First-principles data

CrMn2Ru5 (space group #8)
functional: r2SCAN
E_form: 0.00 eV atom⁻¹

V5Mo4Cr (space group #123)
functional: r2SCAN
E_form: -0.08 eV atom⁻¹

Ca2Ru2Ge2C (space group #12)
functional: r2SCAN
E_form: -0.57 eV atom⁻¹

ScTiNiSi2 (space group C2/m)
functional: r2SCAN
E_form: -0.84 eV atom⁻¹